Calculated properties

Crystal & Space group & Method & Average volume per atom [Å3/atom] \\
\hline
HfTi$_2$MoN$_4$ & P$\bar{3}$m1 & PET-OMAD-S (machine-learned potential) & 10.1 \\